Simulation summary

- wurtzite BeO, point defect N(i), charge state -1: HSE06 nearest-neighbor N–O distance 1.39 Å, bond-stretching force constant k between N and its nearest O neighbor 39.0 eV/Å², N–Be distance to the 2 nearest Be neighbors 1.57 Å, harmonic nitrogen–beryllium stretch constant for the 2 closest beryllium atoms 16.5 eV/Å², N–Be distance (3rd nearest Be atom) 1.66 Å, N–Be bond-stretching force constant k (3rd closest Be atom) 8.6 eV/Å²